Compound & Symmetry & System & Functional & Remark & Result \\
\hline
Hf2TiCu4Si4 & C2/m & neutral antisite copper on the silicon sublattice (next to 6 Cu, 2 Hf and 1 Ti), 33-atom cell & DFT (r2SCAN) & - & density of states within about 0.4 eV of the Fermi level 0.402 states/eV per atom \\
Sc2AuAg3 & P4mm & indium incorporated on the gold sublattice, 1 in 4 & r²SCAN+SOC & - & density of states within about 0.4 eV of the Fermi level 0.309 states/eV per atom \\
AgSbS2 & P-1 & Mn substituting for Ag (2-fold site), 1 in 8 & DFT-PBEsol & doubtful: the moment doesn't fit the electron count, so bands are partly filled on this k-mesh & net spin moment of the cell 4.663 μB; largest spin moment on one atom 3.917 μB \\
Sn2PtSe6 & R-3 & - & r²SCAN+rVV10 & - & lattice constant a 6.558 Å; density 6.707 g/cm³; mean distance to the nearest neighbour 2.561 Å \\
Mg5In6Ga & Immm & - & DFT-PBEsol & - & bulk modulus 46 GPa \\
Ta8Rh & - & (110) slab, about 14 Å thick, with Mo for the outermost Ta & hybrid DFT (HSE06) & - & calculated band gap 0.00 eV \\
V2CrPd & Ama2 & - & SevenNet-l3i5 (machine-learned potential) & - & transverse speed of sound in a polycrystal 2.214 km/s; elastic Debye temperature 313.5 K \\
ZrNb4TaGe4 & P4/m & - & DFT (r2SCAN) & - & calculated band gap 0.00 eV \\
GaAl3B2As6 & P3m1 & tin incorporated on the arsenic sublattice (site 6 of 6), 1 in 18 & DFT (r2SCAN) & - & lattice constant a 3.821 Å; lattice constant c 19.03 Å; mean distance from the doped site to its nearest neighbour 2.216 Å; change in volume per atom 1.364 % \\
LuAuSi & P-6m2 & (11-20) surface, 8.5 Å film & hybrid DFT (HSE06) & - & density of states within about 0.2 eV of the Fermi level 0.381 states/eV per atom \\
Co4Ni5 & I4/mmm & (100) surface, 11.0 Å film & r²SCAN+rVV10 & - & calculated band gap 0.00 eV \\
ordered MoS1.5Te0.5 & P-3m1 & bromine incorporated on the tellurium sublattice, 1 in 6 & DFT (LDA) & doubtful: it includes the strain energy of another functional's geometry & substitution energy -0.20 eV \\
Ti2W & P21/m & - & EAM (force field) & - & volume 17.2 Å³/atom \\
Rb2TiBrCl5 & I4mm & - & DFT-PBEsol & - & shear modulus (Hill average) 7.30 GPa; Young's modulus (Hill average) 18.67 GPa; highest zone-centre vibration of the computed cell 333.3 cm⁻¹; energy of mixing from Rb2TiBr6 and Rb2TiCl6 in the Fm-3m structure 1.991 meV/atom; Poisson's ratio (Hill average) 0.279; longitudinal speed of sound in a polycrystal 2.734 km/s \\
MgHfNi2Bi2 & Fdd2 & neutral Hf-on-Bi antisite, 24-atom cell, from the pure elements & TM & doubtful: it includes the strain energy of another functional's geometry & defect formation energy 1.90 eV \\
(0 1 0) Ga3Al2N2Sb3 surface & Cm & 3.8 Å film & DFT-PBEsol & - & electron affinity 3.67 eV \\